Task: estimate the r²SCAN result for SrGeCl6 [R-3m].
Answer: average electron effective mass 0.41 m₀

Q: What does GGA-PBEsol give for CrRh12Zn3 [P4/mmm]?
A: The theoretical density is 11.54 g/cm3, the mean nearest-neighbor separation is 2.639 Å, the cell parameter a is 3.755 Å, the c-axis lattice parameter is 15.13 Å and the average Rh-site bond length (12 nearest neighbors) is 2.662 Å.

Task: estimate the GGA-PBEsol result for V6RhGa [Pm-3] (biaxially strained by -0.75% in the (110) plane).
Answer: density of states within about 0.2 eV of the Fermi energy 1.096 states/eV per atom, E_strain 1.722 meV atom⁻¹ and average in-plane stress (tensile positive) -2.712 GPa

Task: estimate the GAM result for Ba2RuHgN [P4/mmm].
Answer: bulk elastic modulus 46 GPa

Task: estimate the HSE06 result for HgZnO2 [R-3m] (-2.4% biaxial (10-10) strain at constant perpendicular cell length).
Answer: calculated minimum direct band gap 2.706 eV, E_strain 18.22 meV atom⁻¹ and average in-plane stress (tensile positive) -9.441 GPa

Task: estimate the PET-OMAD-S (machine-learned potential) result for InAl3PBi3 [Pmm2].
Answer: average volume per atom 29.6 Å³ per atom

Task: estimate the PET-MAD-S 1.6+D3(BJ) (machine-learned potential) result for MgZnSe2 [P-6m2] (+3% [0001] uniaxial strain, lateral dimensions fixed).
Answer: lowest q = 0 optical phonon frequency ν_opt (minus sign if imaginary) -121.4 cm^-1

Q: What does r²SCAN give for RuNi2Ge4 [R-3m]?
A: The calculated electronic band gap is 0.00 eV.

Task: estimate the GGA-PBEsol result for Cu2Cr3TaS8 [R-3m] (remark: not the ground state).
Answer: density of states within about 0.4 eV of the Fermi energy 0.313 states/eV per atom, spin polarization ratio near the Fermi energy 23.52 %, Voigt–Reuss–Hill shear modulus 39.79 GPa, modulus of elasticity (Hill average) 104.7 GPa, c11 164.5 GPa and c12 80.75 GPa

Q: What does GGA-PBEsol give for Mo4C3 [R-3m]?
A: The bulk elastic modulus is 287 GPa.

Q: What does vdW-DF3-opt2 give for tetragonal WO3 [P4/nmm] (applied [100]–[001] shear of +6.75%)?
A: The E_strain is 11.56 meV atom⁻¹ and the shear stress component is 3.892 GPa.

Q: What does HSE06 give for SrPd3Au2 [P6/mmm]?
A: The density of states within about 0.2 eV of the Fermi energy is 0.307 states/eV per atom.

Task: estimate the PBEsol+D3(BJ) result for C14H8S6 [P2_1/c] (at a pressure of 2 GPa).
Answer: harmonic mean of the directional hole effective masses 1.937 m₀

Q: What does MACE-MPA-0 (machine-learned potential) give for SrFe2O6 [P6_3/mcm] (in the SrRu2O6 lattice)?
A: The c44 is 21.58 GPa, the Voigt-Reuss-Hill Poisson ratio ν_VRH is 0.282, the longitudinal sound speed in the polycrystalline material is 4.838 km s⁻¹, the shear sound speed (polycrystalline) is 2.665 km s⁻¹ and the Debye temperature (elastic) is 360.8 K.

Q: What does MACE-MPA-0 (machine-learned potential) give for Fe4As3PSe4 [P-1] (ordered, space group P-1, 40% unlike pairs)?
A: The total energy with respect to the P1 configuration with 50% unlike-atom pairs is -0.784 meV atom⁻¹.

Q: What does GGA-PBEsol give for Zr3TiNb2Ge4 [Amm2] (applied [001]–[010] shear of +4.5%)?
A: The density of states within about 0.2 eV of the Fermi energy is 0.478 states/eV per atom, the E_strain is 10.70 meV atom⁻¹ and the shear stress component is 4.357 GPa.

Task: estimate the r2SCAN+rVV10 result for GaB3N2Sb2 [Pm].
Answer: density of states within about 0.2 eV of the Fermi energy 0.239 states/eV per atom

Task: estimate the GGA-PBEsol result for In6Al3GaP10 [Pm] (biaxially strained by -1.5% in the (100) plane).
Answer: harmonic mean of the directional hole effective masses 0.224 m₀, E_strain 5.079 meV atom⁻¹ and average in-plane stress (tensile positive) -2.332 GPa

Task: estimate the PBEsol+SOC result for CdV2O6 [Amm2].
Answer: calculated electronic band gap 1.63 eV

Task: estimate the GGA-PBEsol result for Na5CuN2 [I4/mmm] (at a pressure of 4 GPa).
Answer: density of states within about 0.2 eV of the Fermi energy 0.374 states/eV per atom

Q: What does PET-MAD-S 1.6 (machine-learned potential) give for Sr2CN2Cl2 [P-3m1]?
A: The lowest q = 0 optical phonon frequency ν_opt (minus sign if imaginary) is 30.95 cm^-1.

Q: What does PET-OMAD-S (machine-learned potential) give for Sc2In2C [R-3m]?
A: The ΔHf is -0.48 eV/atom.

Q: What does r²SCAN give for WMoSi4C6 [P3m1]?
A: The cell parameter a is 3.096 Å, the c-axis lattice parameter is 16.18 Å, the theoretical density is 5.739 g/cm3 and the mean nearest-neighbor separation is 1.909 Å.

Task: estimate the HSE06+D3 result for H5NCl2 [Imm2] (remark: doubtful).
Answer: harmonic mean of the directional hole effective masses 1.777 m₀

Task: estimate the GGA-PBE result for Nd6Ni2In [Immm].
Answer: cell parameter a 9.479 Å, lattice parameter b 10.14 Å and c-axis lattice parameter 10.53 Å

Q: What does LDA give for CaMn2O8 [P-3m1]?
A: The calculated electronic band gap is 1.64 eV.

Task: estimate the LAK result for ScPt2Au [P4/mmm].
Answer: average volume per atom 17.1 Å³ per atom

Task: estimate the B3PW91 result for C12H12N2Se2 [P-1] (at 3 GPa).
Answer: calculated electronic band gap 3.25 eV

Q: What does HSE06+D3 give for SnZrBr6 [C2/m]?
A: The calculated minimum direct band gap is 2.687 eV, the Voigt–Reuss–Hill shear modulus is 8.06 GPa, the modulus of elasticity (Hill average) is 20.33 GPa and the Voigt-Reuss-Hill Poisson ratio ν_VRH is 0.261.

Q: What does HSE06 give for In5AgSeS7 [R3m]?
A: The average volume per atom is 23.4 Å³ per atom.

Q: What does SCAN+rVV10 give for LaInS2 [R-3m]?
A: The calculated minimum direct band gap is 2.291 eV.

Task: estimate the HSE06 result for BaTi2AlO6 [Cm] (-2% uniaxial strain along [001]).
Answer: magnetization M 0.10 μB per atom